Na1 Nb1 S1 Se1(11-20) slab [P-6m2, No. 187], 8.5 Å thick layer by LDA → valence band maximum below the vacuum level 3.92 eV
Al1 N4 Sc3(11-20) slab [R-3m, No. 166], 4.7 Å thick layer by r²SCAN → valence band maximum below the vacuum level 3.47 eV
Ge1 P1 [C2/m, No. 12], nanosheet, 1 layer thick by LDA → valence band maximum below the vacuum level 5.64 eV
Ge1 Sb2 Se1 Te3 [R3m, No. 160], nanosheet, 2 monolayers by PBE (remark: doubtful: the k-points may have missed a band edge, or a crossing of bands) → valence band maximum below the vacuum level 4.32 eV